Computed values

r²SCAN+U+rVV10 run on MnO2 (space group R-3m, #166) finished: ab-plane effective electron mass = 0.85 mₑ, conduction-band effective mass along c = 1.4 mₑ
r²SCAN run on K3Nb(O2)4 (space group I-42m, #121) finished: ab-plane effective electron mass = 2.7 mₑ, conduction-band effective mass along c = 5.5 mₑ
r²SCAN+rVV10 run on ordered Cs0.25Rb0.5K0.25Cl (space group P2/m, #10) finished: electron effective mass along a direction 8° from the reciprocal axis c* = 0.45 mₑ, conduction-band effective mass normal to that direction = 0.44 mₑ
r²SCAN run on Rb3Eu(PO4)2 (space group P-3m1, #164) finished: ab-plane effective electron mass = 7.0 mₑ
r²SCAN+U run on LiBiNiF6 (space group P42nm) finished: ab-plane effective electron mass = 33 mₑ, conduction-band effective mass along c = 4.4 mₑ
r²SCAN+rVV10 run on K3La3ZrSe8 (space group R-3m) finished: ab-plane effective electron mass = 0.62 mₑ, conduction-band effective mass along c = 2.4 mₑ
r²SCAN run on LaAuO2 (space group R-3m) finished: ab-plane effective electron mass = 0.38 mₑ, conduction-band effective mass along c = 1.0 mₑ
r²SCAN+U run on Rb3Sr2UO6 (space group C2/m) finished: effective electron mass at 2° to the a direction = 1.8 mₑ, electron effective mass along b = 2.2 mₑ, electron effective mass along a direction 2° from the reciprocal axis c* = 4.1 mₑ
r²SCAN+U+rVV10 run on BaMnO2I (space group Cmcm, #63) finished: conduction-band effective mass along c = 1.0 mₑ, electron effective mass along a = 7.8 mₑ
r²SCAN run on Aurivillius-phase CaBi2Ta2O9 (space group Cmc2_1, #36) finished: conduction-band effective mass along c = 0.52 mₑ, electron effective mass along b = 0.69 mₑ
r²SCAN+rVV10 run on Ag3Br5 (space group P-1, #2) finished: electron effective mass at 12° from the c axis = 0.12 mₑ, electron effective mass at 12° from the normal to the bc plane = 2.1 mₑ, effective mass of electrons normal to the (010) plane = 18 mₑ
r²SCAN run on Rb3Mn2H9 (space group R-3c, #167) finished: ab-plane effective electron mass = 15 mₑ, conduction-band effective mass along c = 11 mₑ